DFT results

Re3Si deposited on Al2O3
functional: r2SCAN with HSE06 band edges
remark: a learned potential made the glass; doubtful
hole barrier: 4.138 eV

In3Al deposited on Al2O3
functional: r2SCAN with HSE06 band edges
remark: a learned potential made the glass; doubtful
hole barrier: 4.595 eV

largely disordered Pt3Sr deposited on ZrO2, with 7 O/nm² at the interface
functional: r2SCAN with HSE06 band edges
remark: a learned potential made the glass; doubtful
hole barrier: 2.573 eV

amorphous Be0.8Sr0.2O1 on 4H-SiC
functional: r2SCAN with hybrid band edges
remark: a learned potential made the glass
hole barrier: 2.754 eV

crystalline Ta3NbC4 deposited on HfSiO4, with 7 O/nm² at the interface
functional: r2SCAN with HSE06 band edges
remark: a learned potential made the glass; doubtful
hole barrier: 4.162 eV

amorphous Hf0.6Ga0.4O1.54N0.17 on GaN
functional: r2SCAN with hybrid band edges
remark: a learned potential made the glass
hole barrier: 0.491 eV

crystalline Ti3ScN4 deposited on ZrO2, with 2 O/nm² at the interface
functional: r2SCAN with HSE06 band edges
remark: a learned potential made the glass; doubtful
hole barrier: 3.807 eV

crystalline Hf3Ta deposited on Al2O3, with 7 O/nm² at the interface
functional: r2SCAN with HSE06 band edges
remark: a learned potential made the glass; doubtful
hole barrier: 4.824 eV